First-principles data

| crystal | system | theory | remark | parent-crystal ΔE vs. bulk monoclinic (P21/c) [meV per cation] |
|---|---|---|---|---|
| unsupported 6-cation-layer (001) slab cleaved from ferroelectric o-HfO2 (Pca21) | polar axis c, with 2 × (OH⁻ added on the positive face and H⁺ added on the negative face) per 26 Å² cell, faces named by its polarization as cut | one-shot HSE06 on r2SCAN+rVV10 orbitals and geometries | not checked against measurements | 71.9 |
| slab model of the tetragonal ZrO2 (110) surface (P42/nmc, free-standing, 6 cation layers) | 2×1 slab supercell, both faces clean, symmetry constraints on, (hkl) in the 3.6 × 3.6 × 5.2 Å setting | one-shot HSE06 on r2SCAN+rVV10 orbitals and geometries | not checked against measurements | 96.6 |